First-principles data

MoAs$_{2}$(110) surface (space group Cmc2$_{1}$), 9.3 Å film | r2SCAN+SOC | average DOS within approximately ±0.2 eV of the Fermi level: 0.599 states/eV per atom
ordered In$_{0.8}$Al$_{0.2}$P(100) surface (space group I$\bar{4}$m2), 6.1 Å film | HSE06 | E$_{surf}$: 0.8 J m⁻²
Ca$_{2}$GeO$_{4}$ (space group Fddd) | BEEF-vdW | electron effective mass m*: 0.43 m_e
BeHgS2 (space group R3m) | r2SCAN+D4 | electron effective mass m*: 0.17 m_e
Zr3TiSe2Te6 (space group P2/m) | r2SCAN+D3(BJ) | average volume per atom: 29 Å³/atom
CaY$_{2}$Au$_{2}$CuIn$_{3}$(110) surface (space group Amm2), 7.1 Å film | LDA (remark: doubtful: it includes the strain energy of another functional's geometry) | E$_{surf}$: 1.5 J m⁻²
NbRh$_{5}$(100) surface (space group Cmmm), 3.8 Å film | HSE06 | calculated VBM–CBM gap: 0.0 eV
ordered HfS$_{0.25}$SeTe$_{0.75}$ (space group P1) | HSE06+D3(BJ) | average DOS within approximately ±0.4 eV of the Fermi level: 0.138 states/eV per atom
FrLuS2 (space group P63/mmc), (11-20) surface, 4.0 Å film | HSE12 | ionization energy: 5.7 eV
Cs$_{3}$RbOBr$_{2}$ (space group Immm) | MACE-MPA-0 (machine-learned potential) | average volume per atom: 42 Å³/atom
Y$_{2}$ZnIn(110) surface (space group Fm$\bar{3}$m), 5.1 Å film | TM | average DOS within approximately ±0.2 eV of the Fermi level: 1.049 states/eV per atom
NpH$_{2}$ (space group Fm$\bar{3}$m), point defect Zr$_{\mathrm{Np}}$, 1 in 8 | MACE-MPA-0 (machine-learned potential) (remark: not the ground state) | substitution energy: -1.1 eV
ordered CdS$_{0.5}$Se$_{0.5}$ (space group I2$_{1}$2$_{1}$2$_{1}$), point defect Sb$_{\mathrm{S}}$ (site 1 of 2), 1 in 8 | HSE06 | calculated ε(lowest unoccupied) − ε(highest occupied): 0.000 eV
NbPtGe (space group P2$_{1}$/m) | r2SCAN | ΔE$_{f}$: -0.6 eV/atom
Ta$_{5}$MoC$_{5}$ (space group P1) | SOGGA | average DOS within approximately ±0.4 eV of the Fermi level: 0.346 states/eV per atom
SrMgGe3 (space group Cmcm) | optB88-vdW | average DOS within approximately ±0.2 eV of the Fermi level: 0.320 states/eV per atom
Zr$_{6}$PtGe$_{2}$ (space group P31m), neutral point defect Pt$_{\mathrm{Ge}}$, 27-atom cell | HISS | average DOS within approximately ±0.4 eV of the Fermi level: 0.649 states/eV per atom
V$_{7}$Co$_{6}$(10$\bar{1}$1) surface (space group R$\bar{3}$m), 11.9 Å film | LDA | average DOS within approximately ±0.2 eV of the Fermi level: 1.440 states/eV per atom
PtTa$_{2}$Se$_{6}$ (space group C2/m) | r2SCAN+rVV10 | mean interatomic distance between selenium and its 3 nearest neighbouring atoms: 2.593 Å
Ti$_{5}$Al$_{2}$C$_{2}$N (space group R$\bar{3}$m) | r2SCAN | lattice parameter a: 3.042 Å | unit-cell edge length c: 48.16 Å
Ba$_{2}$LaTaO$_{6}$ (space group C2/m), point defect Pb$_{\mathrm{Ta}}$, 1 in 4 | PBEsol | total spin moment per cell: 1 μB | max. atomic spin moment m$_{s}$: 0.130 μB
ordered Cs$_{0.5}$Rb$_{0.5}$ICl$_{6}$ (space group R$\bar{3}$m) | TASK | onset energy of strong light absorption (abs. coeff. 10/μm): 3.010 eV | R at 589 nm: 13.62 % | index of refraction at 589 nm: 2.170 | k at 589 nm: 0.000 | index of refraction at 193 nm: 0.016 | k at 193 nm: 1.348
GdNi$_{4}$As$_{2}$ (space group P4$_{2}$/mnm) | SevenNet-l3i5 (machine-learned potential) | G$_{H}$: 49.25 GPa | VRH Young's modulus: 132.8 GPa | elastic tensor component C$_{11}$: 187.7 GPa | elastic tensor component C$_{12}$: 122.3 GPa | elastic tensor component C$_{13}$: 117.8 GPa | elastic tensor component C$_{33}$: 219.4 GPa
MgZr$_{2}$Sn(100) surface (space group I4/mmm), 8.6 Å film | HSE06 | calculated VBM–CBM gap: 0.0 eV
body-centered cubic Au | LDA | average DOS within approximately ±0.4 eV of the Fermi level: 0.286 states/eV per atom
BaPtIn$_{2}$ (space group Cmcm) | PBEsol | calculated VBM–CBM gap: 0.0 eV
Cs$_{2}$TlMnCl$_{6}$ (space group Fm$\bar{3}$m), neutral point defect V$_{\mathrm{Cl}}$, 40-atom cell | r2SCAN+rVV10 | average DOS within approximately ±0.4 eV of the Fermi level: 0.130 states/eV per atom | spin polarization near the Fermi level: 92.59 % | total spin moment per cell: 17 μB | max. atomic spin moment m$_{s}$: 4.269 μB
LiNbO3-type ZnGeO$_{3}$ | SevenNet-l3i5+D3(BJ) (machine-learned potential) | compression modulus: 202 GPa
Ta$_{3}$RuSe$_{8}$ (space group Cm), point defect Bi$_{\mathrm{Se}}$ (site 3 of 4), 1 in 16 | MS-PBEl (remark: doubtful: it includes the strain energy of another functional's geometry) | substitution energy: 1.9 eV
La$_{2}$Pd$_{2}$O$_{5}$(101) surface (space group P4$_{2}$/m), 8.5 Å film | HISS | calculated min. direct gap: 2.787 eV
CdSe(100) surface (space group Pmmn), 10.8 Å film | PBEsol | ionization energy: 5.8 eV [expt.: CdSe (P63mc): ionisation energy 6.65 eV]
Zr2NbCN2 (space group P-3m1), (10-10) surface, 11.1 Å film | r2SCAN | calculated VBM–CBM gap: 0.0 eV